1. YRe2SiC (space group Cmcm): RPBE calculated band gap 0.0 eV
2. thenardite-type Ag2SO4, (010) surface plane, 8.5 Å film: HSE06@PBE E_vac − E_VBM 7.6 eV
3. TiOCl (space group Pmmn), isolated sheet, 1 layer: rev-vdW-DF2 (remark: doubtful) work function Φ 5.3 eV
4. Sn2GeSiO8 (space group P-1): DFT-PBEsol average distance between Sn and its 6 nearest neighbours 2.052 angstrom
5. CuAu2 (space group C2/c), (001) surface plane, 4.6 Å film: PET-MAD-S 1.6 (machine-learned potential) surface formation energy 1.0 J/m²
6. Y3ThP8 (space group Pm): DFT-PBEsol average distance between Th and its 9 nearest neighbours 2.932 angstrom, average distance between Y and its 9 nearest neighbours 2.878 angstrom
7. Ti2CoNiSi2 (space group Pmn21), (100) surface plane, 5.5 Å film: DFT-PBE surface formation energy 2.5 J/m²
8. Mo2S3Se (space group C2/m), sheet, 2 layers: rev-vdW-DF2 cleavage energy E_cl 0.4 J/m²
9. delafossite CuGaO2, (11-20) surface plane, 8.9 Å film: DFT-PBEsol E_vac − E_VBM 4.8 eV
10. SiO2 (space group Pna21), (100) surface plane, 10.3 Å film: DFT-PBEsol (remark: doubtful: it includes the strain energy of another functional's geometry) surface formation energy 2.0 J/m² [expt.: SiO2 (amorphous): mean surface energy 0.26 J/m² (296 K, total surface energy, anhydrous, heat of solution)]
11. Y2Te2Se, isolated sheet: r2SCAN+D3(BJ)-ATM E_vac − E_VBM 6.0 eV
12. Al5SbPAs3 (space group Cm): DFT-PBEsol crystallographic density D_x 3.615 g/cm³, average distance from each atom to its closest neighbor 2.446 angstrom, a-axis lattice constant 13.43 angstrom, unit-cell parameter b 4.056 angstrom, unit-cell parameter c 9.933 angstrom, conventional-cell β 119.5 degrees
13. GeSi8C3 (space group P3m1), neutral Si vacancy (site 6 of 8), 36-atom cell: DFT (LDA) N(E) within ~0.4 eV of E_F 0.181 states/eV per atom
14. MgTa2O6 (space group Pmn21), (010) surface, 11.0 Å film: DFT-PBEsol surface formation energy 1.2 J/m²
15. Ga4TeSe3 (space group P3m1): PBE+D3(BJ) bulk modulus B 30 GPa
16. Si3Ge2Sn (space group P3m1): DFT-PBE lowest optical-branch frequency at the BZ center (negative for an imaginary mode) 53.95 cm^-1
17. Zn3CdS3Se (space group Amm2): DFT (r2SCAN) bulk modulus B 69 GPa
18. Sc3InN4 (space group R-3m): DFT-PBEsol mean atomic volume 11 Å3/atom
19. Sn2S3Te (space group P3m1), neutral S vacancy (site 1 of 3), 24-atom cell: r2SCAN+rVV10 N(E) within ~0.4 eV of E_F 0.241 states/eV per atom
20. WSiC2 (space group R3m), (11-20) surface plane, 4.7 Å film: DFT (r2SCAN) (remark: doubtful: it includes the strain energy of another functional's geometry) surface formation energy 2.0 J/m²
21. CuCrO2 (space group C2/m), neutral Cr-on-Cu antisite, 32-atom cell: DFT-PBEsol calculated max. energy gap near E_F 0.589 eV, calculated E_gap (HOMO-LUMO) 0.589 eV [expt.: undoped CuCrO2 (R-3m): band gap 3.2 eV]
22. NiAs-type CrSb (space group P63/mmc), (10-10) surface plane, 10.3 Å film: PET-OMat-S (machine-learned potential) surface formation energy 0.9 J/m²
23. InGa2P3 (space group P3m1), (11-20) surface plane, 7.9 Å film: PBE+D3(BJ) E_vac − E_VBM 5.2 eV
24. wadsleyite (Mg2SiO4), neutral magnesium vacancy defect (site 2 of 3), 28-atom cell: hybrid DFT (HSE06) calculated max. energy gap near E_F 4.728 eV, calculated E_gap (HOMO-LUMO) 0.358 eV, total spin magnetic moment of the cell 2 μ_B, highest spin magnetic moment among all atomic sites 0.711 μ_B [expt.: undoped Mg2SiO4 (forsterite, Pnma): optical gap 7.5 eV (single crystal, onset of absorption, possibly excitonic, band gap may be higher, optical transmission)]
25. Pb3GeSi3C5 (space group P3m1), neutral silicon vacancy defect (site 3 of 3), 36-atom cell: hybrid DFT (HSE06) (remark: doubtful: the moment doesn't fit the electron count, so bands are partly filled on this k-mesh) calculated E_gap (HOMO-LUMO) 0.000 eV, total spin magnetic moment of the cell 0.993 μ_B, highest spin magnetic moment among all atomic sites 0.049 μ_B
26. MgSiN2 (space group P3m1), (11-20) surface plane, 4.7 Å film: DFT-PBE E_vac − E_VBM 5.1 eV
27. CrAu4 (space group I4/m), (110) surface plane, 9.2 Å film: PW91 calculated band gap 0.0 eV
28. cubic Li2S, (110) surface plane, 6.0 Å film: RPBE E_vac − E_VBM 5.0 eV
29. NaLi6Sc (space group R-3m), (10-10) surface, 5.8 Å film: DFT-PBEsol N(E) within ~0.2 eV of E_F 0.907 states/eV per atom
30. NaLiAl2Si4O12 (space group C2): DFT-PBEsol enthalpy of formation -2.9 eV per atom
31. SrAg2 (space group Imma), (110) surface, 10.3 Å film: DFT-PBE work function Φ 3.2 eV
32. NbMoSe2Te2 (space group P-6m2), molybdenum-site tantalum, 1 in 4: DFT (r2SCAN) (remark: doubtful) N(E) within ~0.4 eV of E_F 0.558 states/eV per atom